{"formula": "Br1 F6 K2 Te1", "sg": "Fm-3m", "xc": "WC", "remark": "doubtful: it includes the strain energy of another functional's geometry", "formation energy from the elements [eV atom⁻¹]": -2.02}
{"formula": "ordered W0.5Mo0.5Se2", "sg": "P-3m1", "xc": "vdW-DF-C09", "remark": "doubtful: it includes the strain energy of another functional's geometry", "formation energy from the elements [eV atom⁻¹]": -0.59}
{"formula": "Ni2AuCuSn4", "sg": "P2/m", "xc": "DFT-PBE", "remark": "doubtful: it includes the strain energy of another functional's geometry", "formation energy from the elements [eV atom⁻¹]": -0.18}
{"formula": "Hf1 O8 W3", "sg": "P2/m", "xc": "DFT-PBEsol", "formation energy from the elements [eV atom⁻¹]": -2.26}
{"formula": "C7 Si6 Sn1", "sg": "R3m", "xc": "DFT-PBE", "formation energy from the elements [eV atom⁻¹]": -0.03}
{"formula": "B3 Ga4 P7", "sg": "Cm", "xc": "PET-OMAD-S (machine-learned potential)", "formation energy from the elements [eV atom⁻¹]": -0.27}
{"formula": "Co1 O4 Sm1 Sr1", "sg": "Cmcm", "xc": "PBE+U", "formation energy from the elements [eV atom⁻¹]": -2.72}
{"formula": "SnGe5Se2Te4", "sg": "Cm", "xc": "DFT (LDA)", "formation energy from the elements [eV atom⁻¹]": -0.14}
{"formula": "Ni7AuIn4", "sg": "P2/m", "xc": "DFT-PBEsol", "formation energy from the elements [eV atom⁻¹]": -0.09}
{"formula": "rhombohedral lanthanum gallium oxide", "sg": "R-3c", "case": "started as R3c", "xc": "SevenNet-l3i5 (machine-learned potential)", "formation energy from the elements [eV atom⁻¹]": -2.68}
{"formula": "B1 P2 Sb1", "sg": "P-3m1", "xc": "rev-vdW-DF2", "formation energy from the elements [eV atom⁻¹]": 0.04}
{"formula": "Co2 Ir1 Pd1 Si8", "sg": "P4/mmm", "xc": "DFT-r2SCAN", "remark": "doubtful: it includes the strain energy of another functional's geometry", "formation energy from the elements [eV atom⁻¹]": -0.37}
{"formula": "Pb1 Se3 Si1", "sg": "R3m", "xc": "rev-vdW-DF2", "formation energy from the elements [eV atom⁻¹]": -0.25}
{"formula": "Al4 As3 N1", "sg": "Cmmm", "xc": "PET-OMAD-S (machine-learned potential)", "formation energy from the elements [eV atom⁻¹]": -0.19}
{"formula": "Ir1 O8 Ru1 Ti2", "sg": "Cmm2", "xc": "SevenNet-0 (machine-learned potential)", "formation energy from the elements [eV atom⁻¹]": -1.94}
{"formula": "Cl3 La2 Mn2 N3", "sg": "P-6m2", "xc": "DFT-r2SCAN", "remark": "doubtful: it includes the strain energy of another functional's geometry", "formation energy from the elements [eV atom⁻¹]": -1.19}
{"formula": "TaSiC2", "sg": "P3m1", "xc": "DFT-PBE", "formation energy from the elements [eV atom⁻¹]": -0.02}
{"formula": "VRuSi", "sg": "F-43m", "xc": "DFT-PBE", "remark": "doubtful: it includes the strain energy of another functional's geometry", "formation energy from the elements [eV atom⁻¹]": -0.23}
{"formula": "rock-salt SiC", "sg": "Fm-3m", "xc": "DFT-PBE", "formation energy from the elements [eV atom⁻¹]": 0.47, "expt.": "SiC (phase not stated): formation enthalpy -65.3 kJ/mol (298 K)"}
{"formula": "Hf1 O6 Ta2", "sg": "P-3m1", "xc": "DFT-r2SCAN", "remark": "doubtful: it includes the strain energy of another functional's geometry", "formation energy from the elements [eV atom⁻¹]": -2.99}
{"formula": "C1 Ge2 Si4", "sg": "Cm", "xc": "DFT (LDA)", "formation energy from the elements [eV atom⁻¹]": 0.19}
{"formula": "SnSi4Ge5", "sg": "R3m", "xc": "AM05", "remark": "doubtful: it includes the strain energy of another functional's geometry", "formation energy from the elements [eV atom⁻¹]": 0.06}
{"formula": "Cd1 H2 Pb1 Sn1", "sg": "P3m1", "xc": "MACE-MPA-0 (machine-learned potential)", "formation energy from the elements [eV atom⁻¹]": 0.25}
{"formula": "CdMgPt4", "sg": "P-6", "xc": "PW91", "remark": "doubtful: it includes the strain energy of another functional's geometry", "formation energy from the elements [eV atom⁻¹]": -0.40}